Calculated properties

compound; symmetry; functional; calculated VBM–CBM gap [eV]
KRbLi2Cd2O4; Cm; DFT-HSE06; 2.68
triclinic MnTiF₆ (manganese fluorotitanate); No. 2; HISS; 4.94